[ωB97X-D3(BJ)] gaseous BrF3⁻, doublet, anion of: bromine trifluoride: shortest central atom–ligand distance d(Br–F) = 1.906 Å, longest center-to-ligand Br–F distance = 2.209 Å, θ_min(F–Br–F) = 91 °, largest angle subtended at Br by two F atoms = 177 °